DFT results

A neutral indium-on-arsenic antisite (In_As) (5-fold site) in In₃AsSb₂ (Cm) (simulation box of 24 atoms) was studied in DFT (PBEsol), where its mean radial displacement of the defect's first coordination shell (positive outward) equals 0.143 angstrom and its largest host-atom relaxation distance equals 0.437 angstrom. Within rev-vdW-DF2, TiPt₃Cu₂ (P2/m) is found to have an average DOS within approximately ±0.4 eV of the Fermi level of 0.420 states/eV per atom. Within LDA (VWN), the (101) surface of AuAl (P4/nmm) (8.8 Å thin film) (remark: doubtful: it includes the strain energy of another functional's geometry) is found to have a γ_surf of 1.4 J m⁻². The (100) surface of LaNbMnGe2 (I-4m2) (4.0 Å film) was studied in HSE06 hybrid DFT (remark: doubtful: it includes the strain energy of another functional's geometry), where its γ_surf equals 1.7 J m⁻².